| Compound | Space group | System | Theory | Remark | Result | lab value |
|---|---|---|---|---|---|---|
| VTiCN | R3m | neutral vacant nitrogen site (Va_N) (next to 3 Ti and 3 V), 32-atom simulation cell, with respect to the elemental phases | vdW-DF3-opt1 | doubtful: it includes the strain energy of another functional's geometry | E_form 2.03 eV | - |
| AgMnZrS₄ | Imma | - | PBEsol+DMFT | not the ground state | theoretical energy gap 0.00 eV | - |
| HfTi₂ZrO | P4/mmm | - | LAK | - | theoretical energy gap 0.00 eV | - |
| TiN | Pm3̄m | - | DFT (r2SCAN) | - | density of states within about 0.4 eV of the Fermi energy 0.807 states/eV per atom | - |
| SrAuSn₂(001) surface | Cmcm | 7.0 Å thick film | PET-MAD-S 1.6 (machine-learned potential) | - | surface energy γ 0.61 J/m² | - |
| Pt₂Ni₅ | C2/m | - | DFT-PBEsol | - | length of lattice vector a 8.017 angstrom; unit-cell edge length b 3.653 angstrom; lattice constant c 5.729 angstrom; calculated density 13.69 g/cm^3; average nearest-neighbor distance ⟨d_NN⟩ 2.478 angstrom; conventional unit cell angle β 98.67 ° | - |
| Ta₂NbN₃ | P6₃/mmc | substitutional antimony on the tantalum site (Sb_Ta), 1 out of 16 | mBEEF | doubtful: it includes the strain energy of another functional's geometry | substitution energy 5.72 eV | - |
| Sn₃O₄ | P2₁/c | freestanding sheet, 1L | HSE06+D3 | - | cleavage energy E_cl 0.29 J/m² | - |
| Pt₅Ni₃Si₈ | Pm | - | DFT-PBEsol | - | density of states within about 0.4 eV of the Fermi energy 0.265 states/eV per atom | - |
| K3PdH5 | P4/mbm | Ag substituting for K (10-fold site), 1 in 12 | hybrid DFT (HSE06) | - | theoretical width of the largest electronic gap close to E_F 4.102 eV; theoretical energy gap between occupied and unoccupied states 4.102 eV | - |
| WGe2 | I4/mmm | - | DFT-PBEsol | - | length of lattice vector a 3.304 angstrom; lattice constant c 8.199 angstrom | a = 3.32, c = 8.192 Å (MoSi2 type, Ge-rich limit of homogeneity range, quenched from 77 kbar synthesis, X-ray powder diffraction) |
| Y₂Ni₆B | - | (111)-oriented film, approximately 9 Å thick, indexed in the ordered unit cell, with Er on the outermost Y sites | hybrid DFT (HSE06) | - | theoretical energy gap 0.00 eV | - |
| Fe₂Ni₃Cu(101) surface | P4/mmm | 12.1 Å thick film | DFT-PBEsol | - | surface energy γ 2.64 J/m² | - |
| orthorhombic CaNbO₃ | - | - | DFT-PBEsol | - | formation energy from the elements -2.90 eV atom⁻¹ | - |
| Zr₃PbO₈ | I4̄2m | neutral vacant oxygen site (Va_O) (3-fold site), 24-atom simulation cell, with respect to the elemental phases | r2SCAN+rVV10 | - | E_form 2.55 eV | - |
| In₅GaP₄As₂ | P4̄m2 | neutral vacant arsenic site (Va_As), 24-atom simulation cell, with respect to the elemental phases | DFT (r2SCAN) | - | E_form 2.58 eV | - |
| CoPt₂(110) surface | I4₁/amd | 6.7 Å thick film | MEAM (force field) | - | surface energy γ 2.31 J/m² | - |
| FrTlCl₃ | R3̄ | - | PBE0-1/3 | doubtful | theoretical width of the largest electronic gap close to E_F 3.425 eV | - |
| LaCuIrGe₂ | I4̄m2 | substitutional rhodium on the iridium site (Rh_Ir), 1 out of 5 | AM05 | - | density of states within about 0.4 eV of the Fermi energy 0.651 states/eV per atom | - |
| MnFe6CoB4 | Cmm2 | neutral Fe vacancy (next to 4 B, 10 Fe and 1 Mn), 36-atom cell | WC | - | density of states within about 0.4 eV of the Fermi energy 0.779 states/eV per atom; electron spin polarization in an energy window around E_F -15.47 %; net spin magnetisation per cell 42.66 μ_B; maximum local spin moment 2.466 μ_B | - |
| Mg₂Si | P4/nmm | neutral oxygen interstitial defect (Oᵢ), Mg-rich environment, 24 atoms per supercell | DFT (r2SCAN) | - | E_form -3.86 eV | - |
| Rb₂LiRhH₆(112̄0) surface | P3̄m1 | 5.9 Å thick film | TM | - | valence band maximum below the vacuum level 4.01 eV | - |
| MnAl₂Ge | - | (001)-oriented film, approximately 8 Å thick, indexed in the ordered unit cell, with Tl on the outermost Al sites | MS1 | - | E_vac − E_F 3.64 eV | - |
| NaAg₃S₂ | Fd3̄m | neutral vacant silver site (Va_Ag), supercell of 24 atoms | DFT (r2SCAN) | - | maximum change in position of a host atom 0.974 angstrom | - |
| Sc4C2SbTe | P-6m2 | (11-20) surface, 3.4 Å film | r2SCAN+SOC | doubtful: it includes the strain energy of another functional's geometry | surface energy γ 0.87 J/m² | - |
| BaAu₂GaAl | I4̄m2 | neutral hydrogen interstitial defect (Hᵢ), supercell of 25 atoms | DFT (r2SCAN) | - | density of states within about 0.4 eV of the Fermi energy 0.458 states/eV per atom | - |
| TiMnS₄ | P2/m | freestanding sheet, number of layers: 2 | PBEsol+SOC | - | density of states within about 0.2 eV of the Fermi energy 0.216 states/eV per atom; maximum local spin moment 2.757 μ_B; maximum absolute local orbital moment 0.004 μ_B | - |
| Mn₃Fe₃Co(112̄0) surface | R3m | 6.1 Å thick film | DFT (r2SCAN) | not the ground state; doubtful | E_vac − E_F 3.74 eV | - |
| RuB | - | (101̄0)-oriented film, thickness t ≈ 12 Å | DFT-PBEsol | - | density of states within about 0.2 eV of the Fermi energy 0.411 states/eV per atom | - |
| Ga2AsSb | P21 | - | DFT-PBEsol | - | average volume per atom 20.5 Å3/atom | - |
| Hf₂SnSe₆ | C2/m | freestanding sheet, 1L | mBEEF | - | valence band maximum below the vacuum level 6.34 eV | - |
| YNi₂Sb₂(100) surface | P4/nmm | 8.7 Å thick film | r2SCAN+rVV10 | - | E_vac − E_F 4.28 eV | - |